DFT results

SrCa4S5(100) slab (space group C2/m), slab thickness = 5.8 Å
functional: LDA
calculated E_gap: 0.81 eV

Hf3C2N (space group P-3m1), (10-10) surface, 11.2 Å film
functional: HSE06
calculated E_gap: 0.00 eV

CaTl2Br4 (space group C2/m), (100) surface, 12.2 Å film
functional: LDA
calculated E_gap: 3.32 eV

AuBi2Sb (space group R-3m)
functional: HISS
calculated E_gap: 0.00 eV